Calculated properties

| formula | system | theory | remark | result |
|---|---|---|---|---|
| gas-phase insertion MoH2(EtCp)2 + SiF2 → MoH(SiHF2)(EtCp)2 | - | PW6B95-D3(BJ)//ωB97X-D3(BJ) | the same calculation in ωB97M-V missed its lab check on transition metals' reaction enthalpies | Δ_rH(298 K) -209.9 kJ/mol |
| protonolysis reaction MoOCl4(g) + CH3SH(g) → MoO(CH3S)Cl3(g) + HCl(g) | - | PW6B95-D3(BJ)//ωB97X-D3(BJ) | the same calculation in ωB97M-V missed its lab check on transition metals' reaction enthalpies | Δ_rH(298 K) -11.4 kJ/mol |
| gas-phase oxidative addition of HI to Ru(CH2CHCH2)2 to form RuH(CH2CHCH2)2I | - | PW6B95-D3(BJ)//ωB97X-D3(BJ) | the same calculation in ωB97M-V missed its lab check on transition metals' reaction enthalpies; a species has a lower, rearranged form | Δ_rH(298 K) -164.0 kJ/mol |
| gas-phase insertion MoCp2Cl2 + SiCl2 → Mo(SiCl3)Cp2Cl | - | PBE0-D3(BJ)//ωB97X-D3(BJ) | the same calculation in ωB97M-V missed its lab check on transition metals' reaction enthalpies | Δ_rH(298 K) -266.9 kJ/mol |
| metathesis reaction RuCl4 + SiH2Cl2 → RuHCl3 + SiHCl3 in the gas phase | - | PW6B95-D3(BJ)//ωB97X-D3(BJ) | not checked against measurements; a ground state's spin is unsure | Δ_rH(298 K) -70.2 kJ/mol |
| the gas-phase oxygen transfer Ru(CH2CHCHCH2)(CO)2 + N2O → RuO(CH2CHCHCH2)(CO)2 + N2 | - | PBE0-D3(BJ)//ωB97X-D3(BJ) | the same calculation in ωB97M-V missed its lab check on transition metals' reaction enthalpies | Δ_rH(298 K) -73.7 kJ/mol |
| protonolysis reaction GaH(CH3)2(g) + H2(g) → GaH2(CH3)(g) + CH4(g) | - | CCSD(T)//ωB97X-D3(BJ) | - | Δ_rH(298 K) -20.8 kJ/mol |
| gas-phase ligand exchange Pt(acac)2 + SiH(CH3)3 → PtH(acac) + Si(CH3)3(OC(CH3)(CHC(CH3)(O))) | acac: acetylacetonate | ωB97M-V//ωB97X-D3(BJ) | not checked against measurements | Δ_rH(298 K) 101.5 kJ/mol; Gibbs free energy of reaction at 100 °C and 1 bar 73.6 kJ/mol; Gibbs free energy of reaction at 200 °C and 1 bar 66.8 kJ/mol; Gibbs free energy of reaction at 300 °C and 1 bar 60.0 kJ/mol; Gibbs free energy of reaction at 400 °C and 1 bar 53.3 kJ/mol |